Computed values

Q: What does DD-RSH-CAM give for antisite Si on the Zr sublattice (Si_{Zr}) in reidite (ZrSiO4) in I4_1/a, tetragonal?
A: The (1−/2−) double acceptor level above the valence band is 5.55 eV and the (1−/2−) double acceptor level below the conduction band is 1.76 eV.

Task: estimate the r2SCAN+rVV10 with HSE06 band edges result for Co on Mg's site in MgCd3Te4 in P-43m.
Answer: (0/1−) acceptor level above the valence band 1.66 eV and (0/1−) acceptor level below the conduction band 0.34 eV

Task: estimate the r2SCAN+rVV10 with HSE06 band edges result for Li on the Cd site (Li_{Cd}) in AgCd2InSe4 in I-42m, tetragonal.
Answer: (0/1−) acceptor level above the valence band 0.07 eV and (0/1−) acceptor level below the conduction band 1.13 eV

Task: estimate the HSE result for Li on the Y site (Li_{Y}) in cubic Y2O3 in Ia-3, cubic (at (0, 0, 0), Wyckoff 8a).
Answer: (3+/2+) triple donor level above the valence band 0.26 eV, (3+/2+) triple donor level below the conduction band 5.39 eV, (2+/1+) double donor level above the valence band 1.16 eV and (2+/1+) double donor level below the conduction band 4.49 eV

Q: What does r²SCAN give for the H-vacancy pair (H_{i}–V_{Si}) in 3C-SiC in F-43m, cubic (remark: v_Si–H_i can rearrange into a lower defect)?
A: The (0/1−) acceptor level above the valence band is 1.12 eV.

Q: What does HSE give for antisite S on the Zn sublattice (S_{Zn}) in ordered Mg0.25Zn0.75S in P-43m, cubic?
A: The (2+/1+) double donor level above the valence band is 0.12 eV, the (2+/1+) double donor level below the conduction band is 3.45 eV, the (1+/0) donor level above the valence band is 0.81 eV, the (1+/0) donor level below the conduction band is 2.76 eV, the (0/1−) acceptor level above the valence band is 2.15 eV and the (0/1−) acceptor level below the conduction band is 1.42 eV.

Q: What does DD-RSH-CAM give for a Cd self-interstitial (Cd_{i}) in ordered Hg0.5Cd0.5O in C2/m, monoclinic (remark: further charges may be stable; The perfect crystal gains by a distortion that a defect or a carrier set off in the larger supercell, so it is probably unstable at 0 K, and these numbers are for the undistorted form)?
A: The (2+/1+) double donor level above the valence band is 1.90 eV, the (2+/1+) double donor level below the conduction band is 0.97 eV, the (1+/0) donor level above the valence band is 2.25 eV and the (1+/0) donor level below the conduction band is 0.62 eV.

Task: estimate the r2SCAN+rVV10 with HSE06 band edges result for Li on Hg's site in Ag2HgSnTe2S2 in C2.
Answer: (0/1−) acceptor level above the valence band 0.12 eV and (0/1−) acceptor level below the conduction band 0.53 eV

Q: What does r2SCAN+rVV10 with HSE06 band edges give for Al on the Si site (Al_{Si}) in ZnSiSb2 in I-42d, tetragonal?
A: The (0/1−) acceptor level above the valence band is 0.01 eV and the (0/1−) acceptor level below the conduction band is 1.16 eV.

Task: estimate the r2SCAN with HSE06 band edges result for antisite Bi on the Cu sublattice (Bi_{Cu}) in BiCuW2O8 in P-1, triclinic (remark: further charges may be stable).
Answer: (2+/1+) double donor level above the valence band 1.65 eV, (2+/1+) double donor level below the conduction band 0.70 eV, (1+/0) donor level above the valence band 2.31 eV and (1+/0) donor level below the conduction band 0.04 eV

Q: What does r2SCAN with HSE06 band edges give for a H interstitial defect (H_{i}) in RhSbAs in P2_1/c, monoclinic?
A: The (1+/0) donor level above the valence band is 0.58 eV and the (1+/0) donor level below the conduction band is 0.01 eV.

Q: What does r2SCAN+rVV10 with HSE06 band edges give for S on Se's site in Mg4TeSe2S in P-4m2?
A: The (1+/0) donor level above the valence band is 0.05 eV and the (1+/0) donor level below the conduction band is 2.81 eV.

Task: estimate the r2SCAN with HSE06 band edges result for Cr on Sn's site in BaZn3Sn4O12 in Im-3.
Answer: (2+/1+) double donor level above the valence band 1.17 eV, (2+/1+) double donor level below the conduction band 1.79 eV, (1+/0) donor level above the valence band 1.42 eV, (1+/0) donor level below the conduction band 1.54 eV, (0/1−) acceptor level above the valence band 2.05 eV and (0/1−) acceptor level below the conduction band 0.90 eV

Q: What does r2SCAN with HSE06 band edges give for Sr on the Ag site (Sr_{Ag}) in AgGaSiS4 in I-4, tetragonal (remark: further charges may be stable)?
A: The (1+/1−) transition level above the valence band is 2.91 eV, the (1+/1−) transition level below the conduction band is 0.65 eV, the (1−/3−) transition level above the valence band is 3.25 eV and the (1−/3−) transition level below the conduction band is 0.31 eV.

Q: What does HSE give for a H interstitial defect (H_{i}) in ordered Ge0.4375Si0.5625 in Pm, monoclinic?
A: The (1+/1−) transition level above the valence band is 0.52 eV and the (1+/1−) transition level below the conduction band is 0.47 eV.

Q: What does DD-RSH-CAM give for a Se self-interstitial (Se_{i}) in Ca3SeS2 in P-3m1, trigonal?
A: The (2+/1+) double donor level above the valence band is 0.67 eV, the (2+/1+) double donor level below the conduction band is 3.17 eV, the (1+/0) donor level above the valence band is 0.75 eV and the (1+/0) donor level below the conduction band is 3.09 eV.

Task: estimate the HSE result for antisite Sb on the S sublattice (Sb_{S}) in Sb2S3 in C2/m, monoclinic (atomic position 4i: 0.13, 0, 1.07).
Answer: (1+/1−) transition level above the valence band 0.89 eV and (1+/1−) transition level below the conduction band 0.72 eV

Task: estimate the HSE result for the Mg-Mg pair (Mg_{Si}–Mg_{Si}) in beta-Si3N4 (remark: Mg_Si–Mg_Si(-4) may not be converged).
Answer: (3−/4−) transition level above the valence band 3.15 eV and (3−/4−) transition level below the conduction band 2.62 eV

Q: What does r2SCAN with HSE06 band edges give for an O self-interstitial (O_{i}) in sillenite-type Bi12SiO20 (remark: further charges may be stable)?
A: The (2+/0) transition level above the valence band is 0.93 eV, the (2+/0) transition level below the conduction band is 2.68 eV, the (0/2−) transition level above the valence band is 1.44 eV and the (0/2−) transition level below the conduction band is 2.17 eV.

Q: What does r2SCAN+rVV10 with HSE06 band edges give for Be on B's site in BiSnBS4 in P21 (remark: further charges may be stable)?
A: The (1+/1−) transition level above the valence band is 0.45 eV and the (1+/1−) transition level below the conduction band is 1.60 eV.

Task: estimate the HSE result for La on the Pb site (La_{Pb}) in rocksalt PbTe (remark: further charges may be stable).
Answer: (1+/0) donor level above the valence band 1.15 eV and (1+/0) donor level below the conduction band 0.00 eV

Q: What does HSE give for antisite Mo on the Te sublattice (Mo_{Te}) in ZnMoTeO6 in P2_12_12, orthorhombic?
A: The (2+/1+) double donor level above the valence band is 1.96 eV, the (2+/1+) double donor level below the conduction band is 2.17 eV, the (1+/0) donor level above the valence band is 2.53 eV, the (1+/0) donor level below the conduction band is 1.60 eV, the (0/1−) acceptor level above the valence band is 3.19 eV and the (0/1−) acceptor level below the conduction band is 0.94 eV.

Task: estimate the HSE result for Ni on the Sc site (Ni_{Sc}) in Y3ScO6 in Cmc2_1, orthorhombic.
Answer: (0/1−) acceptor level above the valence band 1.95 eV, (0/1−) acceptor level below the conduction band 3.44 eV, (1−/2−) double acceptor level above the valence band 3.22 eV, (1−/2−) double acceptor level below the conduction band 2.17 eV, (2−/3−) triple acceptor level above the valence band 5.15 eV and (2−/3−) triple acceptor level below the conduction band 0.25 eV

Q: What does r2SCAN with HSE06 band edges give for interstitial K in scheelite-type KTcO4 in I41/a (remark: further charges may be stable)?
A: The (1+/0) donor level above the valence band is 3.05 eV and the (1+/0) donor level below the conduction band is 1.72 eV.